## Nb13 W3 (Amm2)
r²SCAN results
a-axis length: 6.523 Å
lattice constant b: 9.279 Å
c-axis length: 9.260 Å

## Co4 Ga1 Sc5(110) surface (P4/mmm), t_film = 6.6 Å
PBEsol results
work function φ: 4.00 eV

## Ag1 Co1 La2(110) surface (P21/m), t_film = 10.3 Å
PBEsol results
work function φ: 2.96 eV

## Rh (Fm-3m), Zr substituting for Rh, 1 in 27
rev-vdW-DF2 results
remark: doubtful: it includes the strain energy of another functional's geometry
substitutional energy: -2.29 eV

## Ge1 Li1 Lu1 Ni1 (F-43m), neutral Lu vacancy, 32-atom simulation cell, with respect to the elemental phases
PBEsol results
remark: doubtful
formation energy E_f: 0.59 eV

## O4 Si1 Sr2 (P21/m)
SevenNet-l3i5 (machine-learned potential) results
remark: without LO-TO splitting
highest-frequency Γ mode without LO–TO splitting: 876 cm⁻¹

## B1 In1 N1 P1 (Cm)
HSE06 results
average DOS within approximately ±0.2 eV of the Fermi level: 0.181 states/eV per atom

## SrAs2Se2S2 (P1)
TM results
formation energy: -0.71 eV atom⁻¹

## Cu1 Ni3 Y2 (P63/mmc)
PBEsol results
average DOS within approximately ±0.4 eV of the Fermi level: 0.605 states/eV per atom
isotropic shear modulus μ (Hill approximation): 48.78 GPa
isotropic Young's modulus in the Voigt–Reuss–Hill (VRH) scheme: 129.4 GPa
elastic stiffness constant C11: 196.5 GPa
elastic stiffness constant C12: 75.73 GPa
elastic stiffness constant C13: 93.61 GPa

## Ga1 In1 S1 Se1 (P2/m), Cd on the In site, 1 out of 8
r²SCAN results
remark: doubtful: it includes the strain energy of another functional's geometry
substitutional energy: 1.42 eV

## NbPdSi (Pnma), (010) surface, 9.4 Å film
r²SCAN results
average DOS within approximately ±0.2 eV of the Fermi level: 0.706 states/eV per atom

## C1 N1 Nb2 (Imm2), S on the N site, 12.5% S doping
r²SCAN results
average DOS within approximately ±0.4 eV of the Fermi level: 0.468 states/eV per atom

## 2H-NbSe2 (P63/mmc)
GFN1-xTB (tight binding) results
remark: doubtful: the cells may differ in a second way, such as a distortion that only some of them made, so their differences needn't come from the stated change
average DOS within approximately ±0.4 eV of the Fermi level: 1.123 states/eV per atom

## Cl1 H2 Li1 O1 (Pmma), P on the O site, 1 out of 8
BEEF-vdW results
net μ_spin per cell: 0.999 Bohr magnetons
maximum local spin moment: 0.403 Bohr magnetons

## Al1 Ca2 Cu4 Ge3 (P-4m2)
r²SCAN results
average DOS within approximately ±0.4 eV of the Fermi level: 0.369 states/eV per atom

## Rb2VF2Br4 (I4/mmm)
r²SCAN results
formation energy: -2.16 eV atom⁻¹